First-principles data

α-quartz SiO2, phosphorus dopant on a silicon site, most favourable atomic arrangement for each defect charge by HSE (remark: not checked against measurements) -> P_min (q = +1, EF at VBM), lowest principal value of the elastic dipole tensor Pij (P > 0 for expansion) -4.2 eV, middle eigenvalue of the elastic dipole tensor, charge state +1, EF at the valence band maximum (positive for lattice expansion) -2.2 eV, highest principal component of the elastic dipole tensor, P_max (charge state +1, Fermi level at the valence band maximum, positive for expansion of the host) -1.6 eV